First-principles data

- Sc3PdGaSn (I4/mmm, tetragonal): HSE computed band gap 0.0 eV
- Cd4ZnSe3S2 (C2, monoclinic): PBEsol+D3(BJ) hole mass (harmonic mean over directions) 0.224 m_e
- indium vanadate-I, substitutional niobium impurity at the indium site (site 2 of 2), 1 out of 4: r2SCAN+D3(BJ)-ATM net spin moment of the cell 2 μB, largest spin moment on one atom 0.584 μB
- Mg2Au3Ag4 (C2/m, monoclinic): GGA-PBEsol density of states within about 0.2 eV of the Fermi level 0.239 states/eV per atom, shear modulus (Hill average) 39.51 GPa, Young's modulus (Hill average) 106.4 GPa, Poisson's ratio (Hill average) 0.347, longitudinal speed of sound in a polycrystal 3.793 km/s, transverse speed of sound in a polycrystal 1.838 km/s
- Ti6TlSnC2 (Fm-3m, cubic): vdW-DF-cx energy of formation -0.6 eV/atom
- YAgPb2S4 (P2/m, monoclinic): GGA-PBEsol (remark: doubtful) mean electronic relative permittivity 11.59, long-wavelength refractive index (mean over directions) 3.404
- Rb2KAt3 (P-3m1): GGA-PBEsol hole mass (harmonic mean over directions) 0.836 m_e, shear modulus (Hill average) 4.81 GPa, Young's modulus (Hill average) 12.50 GPa, elastic constant C11 16.54 GPa, elastic constant C12 5.70 GPa
- Mo6PtGa (Pm-3, cubic), neutral molybdenum-on-gallium antisite, relative to the pure elements, supercell of 32 atoms: PET-MAD-S 1.6 (machine-learned potential) defect formation energy 1.8 eV
- Y3PdAg2 (P4/mmm, tetragonal), substitutional gold impurity at the palladium site, 1 out of 4: mBEEF density of states within about 0.4 eV of the Fermi level 0.666 states/eV per atom
- BaFeS2O8 (P-3, trigonal), neutral copper interstitial, periodic cell with 36 atoms: HSE computed gap between filled and empty levels 0.140 eV, net spin moment of the cell 11 μB, largest spin moment on one atom 3.365 μB
- Co7Ni2 (P-31m, trigonal): GGA-PBEsol density of states within about 0.2 eV of the Fermi level 1.019 states/eV per atom, spin polarisation near the Fermi level -69.71 %, shear modulus (Hill average) 117.5 GPa, Young's modulus (Hill average) 302.9 GPa, elastic constant C11 433.1 GPa, elastic constant C12 161.7 GPa
- PdPtSe2O6 (P-1, triclinic): r2SCAN+rVV10 mean distance from Pt to its 4 nearest neighbours 2.013 Å
- HfZr2Ti2N5 (I4mm, tetragonal), neutral titanium-on-zirconium antisite (site 2 of 2), periodic cell with 50 atoms: PBEsol+DMFT largest lasting moment of a d shell in the paramagnet 0.166 μB, largest instantaneous moment of a d shell 1.461 μB
- BaPt4In (F-43m, cubic), neutral platinum monovacancy, periodic cell with 24 atoms: r²SCAN mean outward shift of the defect site's first shell of neighbours 0.097 Å, largest shift of a host atom 0.260 Å
- (100)-oriented LaRhPdP2 surface (P4/nmm, tetragonal), 6.3 Å slab: r2SCAN+SOC density of states within about 0.2 eV of the Fermi level 0.568 states/eV per atom
- triclinic strontium magnesium molybdate, substitutional chlorine impurity at the oxygen site (site 1 of 3), 1 out of 24: GGA-PBEsol lattice constant a 5.611 Å, lattice constant b 5.641 Å, lattice constant c 5.580 Å, mean distance from the doped site to its 2 nearest neighbours 2.378 Å, change in volume per atom 3.486 %